{"compound": "monoclinic (P21/c) Hf0.5Zr0.5O2 with Lu on 6.25% of the cation sites and compensating vacancies on 1.56% of the O sites", "system": "clamped to the polar phase's (001) plane at +2% biaxial strain, in its own lowest orientation, one quasi-random Hf15Zr15Lu2O63 cell", "method": "r2SCAN+rVV10", "⟨Z*⟩ of Lu [e]": 3.78, "⟨Z*⟩ of Hf [e]": 5.14, "⟨Z*⟩ of Zr [e]": 5.23, "⟨Z*⟩ of O [e]": -2.59}
{"compound": "Lu-doped tetragonal (P42/nmc) ZrO2 with Lu on 18.8% of cation sites and compensating vacancies on 4.69% of O sites", "system": "stress-free, one quasi-random Zr26Lu6O61 cell", "method": "r2SCAN+rVV10", "remark": "nearer to cubic than to tetragonal", "⟨Z*⟩ of Lu [e]": 3.92, "⟨Z*⟩ of Zr [e]": 5.36, "⟨Z*⟩ of O [e]": -2.67}